{"formula": "VTi5C4", "sg": "C2/m", "xc": "r²SCAN", "resistivity times mean free path along worst axis [×10⁻¹⁶ Ω m²]": 23.7}
{"formula": "Ti2Nb3Mo2", "sg": "C2/m", "xc": "r²SCAN", "resistivity times mean free path along worst axis [×10⁻¹⁶ Ω m²]": 14.1}